Simulation summary

When Sb4Sc3BiSe6Te6 (Pm) is calculated with MS0 (remark: doubtful: it includes the strain energy of another functional's geometry), the mixing energy relative to Sb2Sc2Se3Te3 and Sb2Bi2Se3Te3 in the R3m structure is 12.66 meV atom⁻¹.
We ran MS0 on Sb2ScBiSe3Te3 (Pm, No. 6) (remark: doubtful: it includes the strain energy of another functional's geometry) and found that its mixing energy relative to Sb2Sc2Se3Te3 and Sb2Bi2Se3Te3 in the R3m structure is -7.691 meV atom⁻¹.